{"compound": "KHg2PdF8", "space_group": "P-1", "method": "r2SCAN shifted to the HSE06 gap", "refractive index at long wavelengths": 1.69, "electronic permittivity": 2.87, "refractive index at 589 nm": 1.73, "birefringence at long wavelengths": 0.147, "birefringence at 589 nm": 0.155, "Abbe number": 25}
{"compound": "TlScS2", "space_group": "R-3m, No. 166", "method": "r2SCAN shifted to the HSE06 gap", "refractive index at long wavelengths": 2.70, "electronic permittivity": 7.30, "refractive index at 589 nm": 2.92, "birefringence at long wavelengths": 0.111, "birefringence at 589 nm": 0.140, "onset of direct absorption at 1 per μm [eV]": 3.12}
{"compound": "Tl2PbSiO4", "space_group": "Pmn21, No. 31", "method": "r2SCAN+rVV10 shifted to the HSE06 gap", "refractive index at long wavelengths": 2.24, "electronic permittivity": 5.04, "refractive index at 589 nm": 2.38, "birefringence at long wavelengths": 0.054, "birefringence at 589 nm": 0.083, "onset of direct absorption at 1 per μm [eV]": 3.16}
{"compound": "Gd5Co2O12", "space_group": "P1", "method": "r2SCAN+U shifted to the HSE06 gap", "refractive index at long wavelengths": 2.45, "electronic permittivity": 6.00, "refractive index at 589 nm": 2.79, "birefringence at long wavelengths": 0.214, "birefringence at 589 nm": 0.964, "onset of direct absorption at 1 per μm [eV]": 1.78}